{"formula": "α-Ga", "case": "biaxial ε_∥ = +3.6%, (100) plane", "xc": "rSCAN", "DOS near E_F (about ±0.2 eV) [states/eV per atom]": 0.205}
{"formula": "Cd1 S2 Zn1", "sg": "P-4m2", "case": "biaxial ε_∥ = +0.5%, (110) plane", "xc": "HSE06@PBE", "calculated min. direct gap [eV]": 2.302}
{"formula": "Al1 B1 Ga4 N6", "sg": "P3m1", "xc": "PET-MAD-S 1.6 (machine-learned potential)", "remark": "without LO-TO splitting", "maximum zone-center phonon frequency (no LO-TO splitting) [cm⁻¹]": 1122}
{"formula": "Pt1 Se2 Te2 Ti1", "case": "atomically thin sheet, uniaxial strain of +2% parallel to the shortest primitive vector", "xc": "DFT (r2SCAN)", "resulting in-plane strain in the transverse direction [%]": -0.362}
{"formula": "Ca1 Cd1 Pt2", "sg": "Fm-3m", "xc": "DFT-PBEsol", "crystal density [g/cm^3]": 12.31, "⟨d_NN⟩ [Å]": 2.875, "lattice constant a [Å]": 6.640, "average distance from the Pt site to its 8 nearest neighbors [Å]": 2.875}
{"formula": "Fe1 Ir2 Mn1 O6", "sg": "C2/m", "xc": "PBE+U", "magnetic moment [Bohr magnetons per atom]": 0.04}
{"formula": "Ag1 Au2 Cu1", "sg": "Fm-3m", "xc": "DFT-PBEsol", "formation enthalpy [eV per atom]": 0.01}
{"formula": "In1 S1", "case": "atomically thin sheet", "xc": "DFT-PBEsol", "conduction-band effective mass [mₑ]": 0.24}
{"formula": "Al3 Sc2 Ta2", "sg": "P6/mmm", "xc": "DFT-PBE", "remark": "doubtful: it includes the strain energy of another functional's geometry", "formation enthalpy [eV per atom]": -0.33}
{"formula": "γ′-Fe4C", "sg": "Pm-3m", "case": "no spin", "xc": "DFT (r2SCAN)", "DOS near E_F (about ±0.4 eV) [states/eV per atom]": 1.994}
{"formula": "Cd1 Hg1 S2 Se2 Sn1", "sg": "C2", "case": "in the unit cell of HgZnSnSe2S2", "xc": "DFT-PBE", "calculated min. direct gap [eV]": 0.709}
{"formula": "Cd1 In4 O8 Zn1", "sg": "F-43m", "case": "-0.75% strain applied along the [001] axis", "xc": "DFT (r2SCAN)", "crystal density [g/cm^3]": 6.775, "⟨d_NN⟩ [Å]": 2.127, "shortest Cd–X distance (X in the first shell) [Å]": 2.172, "longest Cd bond length in the first coordination shell [Å]": 2.172, "⟨ε_⊥⟩ [%]": 0.291}